| formula | symmetry | system | method | remark | result |
|---|---|---|---|---|---|
| NiO | No. 166 | -1.2% uniaxial strain along [0001] | MACE-MPA-0 (machine-learned potential) | - | strain energy 1.243 meV/atom; uniaxial stress (tension positive) -3.373 GPa |
| TiNiAl | No. 38 | +3% uniaxial strain along [010], other dimensions held | MEAM (force field) | - | strain energy 8.446 meV/atom; uniaxial stress (tension positive) 6.285 GPa |
| SiGe | Cm | +3% uniaxial strain along [100] | PET-OMat-S (machine-learned potential) | - | strain energy 9.021 meV/atom; uniaxial stress (tension positive) 4.015 GPa |
| FePt2Ni | No. 123 | +2.4% uniaxial strain along [001], other dimensions held | EAM (force field) | - | strain energy 4.903 meV/atom; uniaxial stress (tension positive) 5.147 GPa |
| SiO2 | P6222 | +1% biaxial strain in the (10-10) plane | MACE-MPA-0 (machine-learned potential) | - | strain energy 1.878 meV/atom; average in-plane stress (tensile positive) 2.146 GPa |
| Sr2MgIrO6 | No. 225 | +2% biaxial strain in the (111) plane | PET-OMat-S (machine-learned potential) | - | strain energy 7.209 meV/atom; average in-plane stress (tensile positive) 4.492 GPa |
| ordered Si0.5Ge0.2Sn0.3 | No. 8 | +3% biaxial strain in the (001) plane, other dimensions held | PET-OMat-S (machine-learned potential) | - | strain energy 18.08 meV/atom; average in-plane stress (tensile positive) 3.581 GPa |
| BaAlGeH | No. 156 | -2.25% uniaxial strain along [0001], other dimensions held | r²SCAN | - | strain energy 2.851 meV/atom; uniaxial stress (tension positive) -1.670 GPa |
| In3PAsSb | Cm | -3.6% biaxial strain in the (001) plane | GGA-PBE | - | strain energy 20.80 meV/atom; average in-plane stress (tensile positive) -3.101 GPa |
| ordered TiS0.5SeTe0.5 | No. 156 | +3% biaxial strain in the (0001) plane | rev-vdW-DF2 | - | strain energy 14.39 meV/atom; average in-plane stress (tensile positive) 3.223 GPa |
| ordered PbZr0.5Ti0.5O3 | No. 99 | +1.6% uniaxial strain along [100], other dimensions held | GGA-PBEsol | - | strain energy 2.310 meV/atom; uniaxial stress (tension positive) 3.813 GPa |
| GeSSe | - | 2D sheet, +3% biaxial strain in its plane | LDA | - | strain energy 21.23 meV/atom; average in-plane stress (tensile positive) 3.057 N/m |
| cubic SrTiO3 | - | +1% uniaxial strain along [001] | GGA-PBE | - | strain energy 0.877 meV/atom; uniaxial stress (tension positive) 2.550 GPa |
| alpha-Si3N4 | P31c | -1% uniaxial strain along [1-100] | r²SCAN | - | strain energy 1.221 meV/atom; uniaxial stress (tension positive) -3.682 GPa |
| ordered GeS0.5Te0.5 | No. 8 | -1% biaxial strain in the (100) plane | GGA-PBEsol | - | strain energy 1.486 meV/atom; average in-plane stress (tensile positive) -1.059 GPa |
| InSbTe3 | No. 160 | +2% uniaxial strain along [11-20], other dimensions held | PBE+D3(BJ) | - | strain energy 2.334 meV/atom; uniaxial stress (tension positive) 1.224 GPa |
| Sn3MgO4 | - | 2D sheet, -0.75% biaxial strain in its plane | GGA-PBEsol | - | strain energy 1.235 meV/atom; average in-plane stress (tensile positive) -0.649 N/m |
| Fe3CoB2 | No. 42 | +2.4% uniaxial strain along [010], other dimensions held | MACE-MPA-0 (machine-learned potential) | - | strain energy 6.571 meV/atom; uniaxial stress (tension positive) 9.547 GPa |
| Cd2ZnTe3 | No. 156 | -2.4% biaxial strain in the (0001) plane | GGA-PBE | - | strain energy 9.401 meV/atom; average in-plane stress (tensile positive) -1.780 GPa |
| Sn2GeC | No. 24 | +2.4% biaxial strain in the (001) plane | PET-OMAD-S (machine-learned potential) | - | strain energy 6.709 meV/atom; average in-plane stress (tensile positive) 2.038 GPa |
| Hf2N | No. 136 | +1.2% biaxial strain in the (110) plane | PET-OMat-S (machine-learned potential) | - | strain energy 4.299 meV/atom; average in-plane stress (tensile positive) 3.304 GPa |
| PdAu3Sn | No. 156 | -1.5% biaxial strain in the (0001) plane | GGA-PBE | doubtful | strain energy 3.792 meV/atom |
| NbWC | No. 156 | -1% uniaxial strain along [11-20] | PET-OMAD-S (machine-learned potential) | - | strain energy 1.297 meV/atom; uniaxial stress (tension positive) -3.144 GPa |
| ordered Mg0.5Zn0.5Al2O4 | No. 8 | -1.5% biaxial strain in the (001) plane | SevenNet-l3i5 (machine-learned potential) | - | strain energy 3.537 meV/atom; average in-plane stress (tensile positive) -3.778 GPa |
| Ga3PAs2 | No. 25 | +1% biaxial strain in the (100) plane | PET-OMat-S (machine-learned potential) | - | strain energy 1.996 meV/atom; average in-plane stress (tensile positive) 1.388 GPa |
| NaBiS2 | No. 166 | +0.75% biaxial strain in the (0001) plane | LDA | - | strain energy 0.802 meV/atom; average in-plane stress (tensile positive) 0.735 GPa |
| Mg2ZnO3 | No. 139 | +1.5% shear strain between [001] and [110] | rigid-ion Morse (force field) | - | strain energy 0.729 meV/atom; shearing stress 1.662 GPa |
| MgSnN2 | No. 156 | +1.6% biaxial strain in the (11-20) plane | WC | - | strain energy 4.663 meV/atom; average in-plane stress (tensile positive) 3.263 GPa |
| BN | F-43m | -2.4% uniaxial strain along [110] | MACE-MPA-0+D3(BJ) (machine-learned potential) | - | strain energy 7.454 meV/atom; uniaxial stress (tension positive) -17.05 GPa |
| Bi3InS3Se3 | No. 160 | +1% biaxial strain in the (001) plane | PET-MAD-S 1.6+D3(BJ) (machine-learned potential) | - | strain energy 1.472 meV/atom; average in-plane stress (tensile positive) 0.886 GPa |
| Cu2ZnHfS4 | No. 82 | +2% uniaxial strain along [110], other dimensions held | PET-OMAD-S (machine-learned potential) | - | strain energy 2.594 meV/atom; uniaxial stress (tension positive) 2.188 GPa |
| ordered Mg0.25Cd0.5Zn0.25O | No. 6 | +3.6% biaxial strain in the (001) plane, other dimensions held | MACE-MPA-0 (machine-learned potential) | - | strain energy 21.33 meV/atom; average in-plane stress (tensile positive) 6.161 GPa |